MoSi2, step along [001] on the (110) surface, C11b structure, unreconstructed, one layer high by LDA on rescaled PBEsol geometries (remark: the same calculation in r2SCAN+rVV10 missed its lab check; not converged with the slab's thickness or the k-mesh) => ratio of step energies (this one's per length to that of the step along [1-10]) 4.54